DFT results

[r²SCAN] Y2RhSb [P21/m]: cell volume per atom = 24.6 A^3/atom